Task: estimate the optB88-vdW//rev-vdW-DF2 result for Al(N(CH3)2)Br* → Al(N(CH3)2)* + Br* on Al-terminated Al3Ta(110) (remark: the same calculation in rev-vdW-DF2 missed its lab check; the top lies below the separated reactants or products).
Answer: forward activation barrier from the adsorbed reactant 0.64 eV

Task: estimate the RPBE result for a 3-atom Sb cluster on W(110) (lowest form found, unreacted with the surface) (remark: the same calculation in r2SCAN+rVV10 missed its lab check).
Answer: energy per atom to break the cluster up completely into isolated adatoms on the surface -0.16 eV, energy required to detach a single atom from the cluster onto the bare surface as an isolated adatom -0.27 eV and energy released per atom on forming the adsorbed cluster from free gas-phase atoms (positive if exothermic) 4.01 eV

Task: estimate the r2SCAN result for an O atom (bonded to 2 Ga and 1 Zn; 3.70 Å from the defect) at interstitial H (charge +1; as a hydroxyl; nearest metals Ga at 2.5 Å, Zn at 2.5 Å, In at 3.0 Å, Ga at 3.4 Å and In at 3.4 Å) in a-In–Ga–Zn–O with cation ratio In:Ga:Zn = 1:4:1 (remark: not checked against measurements; a learned potential made the glass; without the cell's charged background, about 0.2 eV higher per unit of positive charge; with the core hole its sign may differ).
Answer: O 1s BE shift (initial state only) vs. mean O BE of the defect-free film 0.01 eV and initial-state contribution to the O 1s binding energy shift, referenced to the same atom with no defect present 0.28 eV

Q: What does PBEsol give for substitutional P on Ru sites at the RuAl(110)/TaN(0001) interface (WC-type TaN, Ta-terminated) (1 solute per 1.51 nm², 6:10 surface unit cell match, twist angle 24.7°, TaN strain 1.6% and -0.5%) (remark: the same calculation in r2SCAN missed its lab check; an idealized interface, with no sites tried inside the TaN; a lower, rearranged form isn't counted; the conductor would break within itself first)?
A: The ΔW_sep per solute atom (Rice-Wang), solute on the TaN fracture surface, negative for embrittlement is -1.85 eV.